{"compound": "Ni5FeAs", "space_group": "P4/mmm, #123", "system": "at 7.5 GPa", "method": "PBEsol", "lattice constant a [Å]": 3.526, "lattice constant c [Å]": 6.346, "density [g/cm³]": 8.927, "mean distance to the nearest neighbour [Å]": 2.344, "shortest distance from Fe to its first shell of neighbours [Å]": 2.442, "longest distance from Fe to its first shell of neighbours [Å]": 2.493}
{"compound": "CrWN2", "space_group": "Cm", "method": "HSE06", "net moment [μB/atom]": 0.0}